Computed values

r²SCAN+rVV10 with HSE06 band edges run on alpha-MoTe2, substitutional Er on the Mo site (Er_Mo), μ_Er = 0 eV and μ_Mo = 0 eV, referenced to the elements (remark: the guest's 4f shell is frozen; not checked against measurements) finished: defect formation energy ΔHD,q (q = 0, EF = EV) = -0.72 eV, defect formation energy ΔHD,q (q = -1, EF = EV) = -0.25 eV, defect formation energy ΔHD,q (q = -2, EF = EV) = 0.55 eV, defect formation energy ΔHD,q (q = -3, EF = EV) = 1.62 eV, midgap formation energy = -0.84 eV
r²SCAN+rVV10//rev-vdW-DF2 run on (CH3)3CNH2* → CH3C(CH2)(CH3)NH2* + H* on Mo(110) already carrying 2.7 × 10¹⁴ CH2CHCH2/cm², supercell area of 1.12 nm² (remark: the same calculation in rev-vdW-DF2 missed its lab check on clean surfaces' barriers) finished: transition-state energy relative to the adsorbed reactant = 0.62 eV, ΔEa,app (covered − clean), with gas-phase reference states = 0.45 eV
PBE0-D3(BJ)//ωB97X-D3(BJ) run on gaseous PtF4I2 (remark: the singlet is spin-contaminated, so the true gap may be twice this; strong spin-orbit coupling is left out) finished: singlet–triplet gap (ES − ET) = 5.8 kJ/mol
r²SCAN+rVV10 run on β-ZrF4(-111), reaction Zr(NMe2)3* + F* → Zr vacancy + ZrF(NMe2)3(g) at a top Zr atom (originally bonded to 6 F), 1.80 nm² cell (remark: not checked against measurements; a state may be metastable) finished: desorption energy (E_des) of the etch product = 2.79 eV
DD-r²SCAN run on diamond cubic Si, Sb–Te defect pair (Sb_Si–Te_Si), minimum-energy configuration at every charge state (remark: the pair may not be bound) finished: lowest eigenvalue of the elastic dipole tensor in charge state +2, with the Fermi level at the VBM (positive for lattice expansion) = 14.2 eV, elastic dipole tensor, middle principal component, q = +2, EF at VBM, positive if the defect expands the lattice = 14.2 eV, highest principal component of the elastic dipole tensor, P_max (charge state +2, Fermi level at the valence band maximum, positive for expansion of the host) = 19.0 eV
harmonic transition-state theory on rev-vdW-DF2 run on elementary step cyclo[CH(SiI2)CHCHCHCH]_ads → Cp_ads + SiI2_ads at the silicon/titanium-terminated Ti5Si3(0001) surface (remark: this method missed its lab check on barriers; the surface itself rearranges; the program warned about an electronic state) finished: log10 of the rate constant of the forward reaction in s⁻¹ at 200 °C = 4.7, log10 of the rate constant of the forward reaction in s⁻¹ at 300 °C = 6.1, log10 of the rate constant of the forward reaction in s⁻¹ at 400 °C = 7.2
BEEF-vdW on rev-vdW-DF2 geometries run on clean Pt(111), ordered monolayer of the alcohol C12H26O (R-OH → RO* + ½ H2, R = dodecyl) (remark: not checked against measurements; a small difference, which magnifies errors) finished: differential reaction energy per molecule from 3.75 to 4.28 molecules/nm² (negative = favorable) = 0.2 eV, differential reaction energy per molecule from 4.28 to 5.00 molecules/nm² (negative = favorable) = 1.3 eV
rev-vdW-DF2 run on clean Cu(110), ordered monolayer of the amine C8H19N (R-NH2 → RNH2*, R = octyl), 1-molecule cell, 3.72 molecules/nm² (remark: this kind of calculation missed its lab check; such tilts were far too large) finished: θ_tilt of the chains (vs surface normal) = 49 °